[r2SCAN] Ta5W4Cu in P4/mmm, No. 123: plasma frequency = 5.00 eV, rms Fermi velocity = 4.24 ×10⁵ m/s, resistivity times mean free path = 9.45 ×10⁻¹⁶ Ω m², lowest plasma frequency = 3.77 eV, highest plasma frequency = 5.51 eV, resistivity times mean free path along best axis = 7.64 ×10⁻¹⁶ Ω m²
[r2SCAN] Ti3NbC4 in Cmmm: plasma frequency = 5.15 eV, rms Fermi velocity = 6.71 ×10⁵ m/s, resistivity times mean free path = 12.6 ×10⁻¹⁶ Ω m², lowest plasma frequency = 5.11 eV, highest plasma frequency = 5.19 eV, resistivity times mean free path along best axis = 12.5 ×10⁻¹⁶ Ω m²
[r2SCAN] Mn6NiPt in P4/mmm, No. 123: plasma frequency = 4.10 eV, rms Fermi velocity = 4.62 ×10⁵ m/s, resistivity times mean free path = 14.2 ×10⁻¹⁶ Ω m², lowest plasma frequency = 3.66 eV, highest plasma frequency = 4.30 eV, resistivity times mean free path along best axis = 12.9 ×10⁻¹⁶ Ω m²
[r²SCAN+rVV10] Y8BiAs3Te4 in R-3m, No. 166: plasma frequency = 3.29 eV, rms Fermi velocity = 5.80 ×10⁵ m/s, resistivity times mean free path = 27.6 ×10⁻¹⁶ Ω m², lowest plasma frequency = 2.77 eV, highest plasma frequency = 3.52 eV, resistivity times mean free path along best axis = 24.2 ×10⁻¹⁶ Ω m²
[r2SCAN] Sc2MgGa2 in P4/mbm: plasma frequency = 3.46 eV, rms Fermi velocity = 3.80 ×10⁵ m/s, resistivity times mean free path = 16.1 ×10⁻¹⁶ Ω m², lowest plasma frequency = 3.02 eV, highest plasma frequency = 4.21 eV, resistivity times mean free path along best axis = 10.6 ×10⁻¹⁶ Ω m²
[r²SCAN+rVV10] CsAgCmSe3 in Cmcm, No. 63: plasma frequency = 1.53 eV, rms Fermi velocity = 2.09 ×10⁵ m/s, resistivity times mean free path = 52.1 ×10⁻¹⁶ Ω m², lowest plasma frequency = 0.52 eV, highest plasma frequency = 2.06 eV, resistivity times mean free path along best axis = 29.5 ×10⁻¹⁶ Ω m²
[r²SCAN+rVV10] Ca2LaYTe4 in P2/m: plasma frequency = 3.66 eV, rms Fermi velocity = 6.04 ×10⁵ m/s, resistivity times mean free path = 23.1 ×10⁻¹⁶ Ω m², lowest plasma frequency = 3.06 eV, highest plasma frequency = 3.98 eV, resistivity times mean free path along best axis = 19.9 ×10⁻¹⁶ Ω m²
[r2SCAN] TbAg2Si2 in I4/mmm, No. 139: plasma frequency = 4.48 eV, rms Fermi velocity = 8.66 ×10⁵ m/s, resistivity times mean free path = 21.6 ×10⁻¹⁶ Ω m², lowest plasma frequency = 4.22 eV, highest plasma frequency = 4.61 eV, resistivity times mean free path along best axis = 21.4 ×10⁻¹⁶ Ω m²
[r2SCAN] Cr2Co5Ni4 in C2/m, No. 12: plasma frequency = 2.66 eV, rms Fermi velocity = 1.85 ×10⁵ m/s, resistivity times mean free path = 15.2 ×10⁻¹⁶ Ω m², lowest plasma frequency = 2.41 eV, highest plasma frequency = 2.98 eV, resistivity times mean free path along best axis = 11.7 ×10⁻¹⁶ Ω m²
[r2SCAN] Hf3TaN in Pmn21: plasma frequency = 2.73 eV, rms Fermi velocity = 2.97 ×10⁵ m/s, resistivity times mean free path = 20.4 ×10⁻¹⁶ Ω m², lowest plasma frequency = 1.43 eV, highest plasma frequency = 3.30 eV, resistivity times mean free path along best axis = 14.5 ×10⁻¹⁶ Ω m²
[r2SCAN] Sc4ZrRh5 in P4/mmm, No. 123: plasma frequency = 4.07 eV, rms Fermi velocity = 4.45 ×10⁵ m/s, resistivity times mean free path = 14.8 ×10⁻¹⁶ Ω m², lowest plasma frequency = 3.72 eV, highest plasma frequency = 4.68 eV, resistivity times mean free path along best axis = 12.8 ×10⁻¹⁶ Ω m²
[r²SCAN+rVV10] Y2Bi in P4/nmm, No. 129: plasma frequency = 2.90 eV, rms Fermi velocity = 3.95 ×10⁵ m/s, resistivity times mean free path = 23.7 ×10⁻¹⁶ Ω m², lowest plasma frequency = 1.43 eV, highest plasma frequency = 3.40 eV, resistivity times mean free path along best axis = 17.5 ×10⁻¹⁶ Ω m²
[r2SCAN] Ba3Pt4As4 in Immm, No. 71: plasma frequency = 3.27 eV, rms Fermi velocity = 5.29 ×10⁵ m/s, resistivity times mean free path = 27.2 ×10⁻¹⁶ Ω m², lowest plasma frequency = 2.10 eV, highest plasma frequency = 4.18 eV, resistivity times mean free path along best axis = 18.9 ×10⁻¹⁶ Ω m²
[r2SCAN] Sc6PtAl3 in P2_1/m, No. 11: plasma frequency = 1.80 eV, rms Fermi velocity = 1.76 ×10⁵ m/s, resistivity times mean free path = 29.2 ×10⁻¹⁶ Ω m², lowest plasma frequency = 1.39 eV, highest plasma frequency = 2.23 eV, resistivity times mean free path along best axis = 19.6 ×10⁻¹⁶ Ω m²
[r2SCAN] NiPd4Ag2 in Cmmm, No. 65: plasma frequency = 6.15 eV, rms Fermi velocity = 6.51 ×10⁵ m/s, resistivity times mean free path = 9.72 ×10⁻¹⁶ Ω m², lowest plasma frequency = 5.33 eV, highest plasma frequency = 6.52 eV, resistivity times mean free path along best axis = 8.26 ×10⁻¹⁶ Ω m²
[r2SCAN] CoAuTe2 in R-3m, No. 166: plasma frequency = 1.94 eV, rms Fermi velocity = 3.62 ×10⁵ m/s, resistivity times mean free path = 51.2 ×10⁻¹⁶ Ω m², lowest plasma frequency = 1.90 eV, highest plasma frequency = 1.96 eV, resistivity times mean free path along best axis = 51.0 ×10⁻¹⁶ Ω m²